PBEsol gives rhombohedral FeCo$_2$ (space group R3m, rhombohedral) (ε$_{biax}$ = -1.5% in the (10$\bar{1}$0) plane) a mean atomic volume of 10.8 A^3/atom.

LAK predicts that full-Heusler TaFe2Al (space group Fm-3m) has a mean atomic volume of 13.1 A^3/atom.